Sr2HfPbO6 (space group P2_1/c), (0 1 0)-oriented surface, 5.9 Å film by r2SCAN → surface energy γ 1.12 J/m^2
Cd4HgSSe4 (space group Imm2), (100) surface, 8.6 Å film by PET-OMat-S (machine-learned potential) → surface energy γ 0.24 J/m^2
Ca2ZnO3 (space group Immm), (100) surface, 9.7 Å film by r2SCAN → surface energy γ 1.52 J/m^2
Co6BSn2 (space group Fm-3m), (111) surface, 4.3 Å film by r2SCAN+rVV10 (remark: doubtful: it includes the strain energy of another functional's geometry) → surface energy γ 1.56 J/m^2
ZrAuIn (space group F-43m), (1 1 0)-oriented surface, 11.3 Å film by optB88-vdW (remark: doubtful: it includes the strain energy of another functional's geometry) → surface energy γ 1.80 J/m^2
BaPt2InSn (space group P2_1/m), (0 1 0)-oriented surface, 7.0 Å film by r2SCAN → surface energy γ 0.80 J/m^2
La2Sb (space group P4/nmm), (101) surface, 8.2 Å film by MACE-MPA-0 (machine-learned potential) → surface energy γ 0.78 J/m^2
Sc2PdAu (space group P4/mmm), (110) surface, 7.0 Å film by r2SCAN → surface energy γ 1.24 J/m^2
Y2Ge5 (space group Pmmn), (1 0 0)-oriented surface, 3.9 Å film by PBEsol → surface energy γ 0.97 J/m^2
Pt7ZnSi2 (space group I4/mmm), (1 0 0)-oriented surface, 5.9 Å film by r2SCAN → surface energy γ 1.85 J/m^2
InGa3N2Sb2 (space group R3m), (11-20)-oriented surface, 3.8 Å film by PET-MAD-S 1.6 (machine-learned potential) → surface energy γ 0.12 J/m^2
Y2VAsO8 (space group I-4m2), (100) surface, 3.5 Å film by SevenNet-0+D3(BJ) (machine-learned potential) → surface energy γ 0.81 J/m^2
MgZrN2 (space group I4_1/amd), (1 0 1)-oriented surface, 12.0 Å film by PET-OMAD-S (machine-learned potential) → surface energy γ 1.71 J/m^2
NbP2 (space group C2/m), (1 1 0)-oriented surface, 9.0 Å film by PET-OMAD-S (machine-learned potential) → surface energy γ 1.64 J/m^2
YNi2Sb2 (space group P4/nmm), (1 0 0)-oriented surface, 4.4 Å film by PBEsol → surface energy γ 0.78 J/m^2
TaNb2Si6 (space group C222), (0 0 1)-oriented surface, 6.6 Å film by PET-OMat-S (machine-learned potential) → surface energy γ 1.84 J/m^2